Computed values

Within HSE06, BaNb2O4 in Pbcm is found to have a calculated least direct gap of 1.52 eV and a calculated band gap with spin-orbit coupling of 1.46 eV.
LaLiO2 in P21/c was studied in HSE06, where its calculated least direct gap equals 5.47 eV and its calculated band gap with spin-orbit coupling equals 5.18 eV.
Within HSE06, BeSiSb2 in I-42d is found to have a calculated least direct gap of 1.34 eV, a calculated band gap with spin-orbit coupling of 0.73 eV, a density of 4.79 g/cm³ and an energy above competing phases of 31 meV/atom.
Within r²SCAN, Hf3Lu6N10 in C2/m is found to have a calculated least direct gap of 1.08 eV.
InBi3O6 in Ia-3 was studied in HSE06, where its calculated least direct gap equals 3.41 eV.
Cs2Mg2CdS4 in Ibam was studied in HSE06, where its calculated least direct gap equals 3.97 eV.
Within HSE06, Na8Si7O18 in R-3m is found to have a calculated least direct gap of 6.65 eV.
NaLa2FeO6 in P21/c was studied in HSE06, where its calculated least direct gap equals 2.97 eV.